First-principles data

Within PET-OMat-S (machine-learned potential), Pt₆AgAuZn₄ (I4/mmm) is found to have a frequency of the lowest Γ-point optical mode (negative values denote imaginary frequencies) of 53.78 cm^-1. Ta₅Au (C2/m) was studied in PET-OMAD-S (machine-learned potential), where its frequency of the lowest Γ-point optical mode (negative values denote imaginary frequencies) equals 83.43 cm^-1. Within MACE-MPA-0 (machine-learned potential), TaCo₅Zn₄ (P4/mmm) is found to have a frequency of the lowest Γ-point optical mode (negative values denote imaginary frequencies) of 66.16 cm^-1. Within PET-OMat-S (machine-learned potential), FeIr₃Pd₃ (Cm) (remark: not the ground state) is found to have a frequency of the lowest Γ-point optical mode (negative values denote imaginary frequencies) of 83.26 cm^-1. GdCuO₂ (R3̄m) was studied in SevenNet-l3i5 (machine-learned potential), where its frequency of the lowest Γ-point optical mode (negative values denote imaginary frequencies) equals 108.8 cm^-1. Within PET-OMat-S (machine-learned potential), VNi₃Si₂ (P6̄m2) is found to have a frequency of the lowest Γ-point optical mode (negative values denote imaginary frequencies) of -143.7 cm^-1. Within hybrid DFT (HSE06), UAg2Si2 (I4/mmm) (remark: doubtful) is found to have a frequency of the lowest Γ-point optical mode (negative values denote imaginary frequencies) of 95.41 cm^-1. Sc₂Cu₂Al₂InSn (Cmmm) was studied in hybrid DFT (HSE06), where its frequency of the lowest Γ-point optical mode (negative values denote imaginary frequencies) equals 53.72 cm^-1.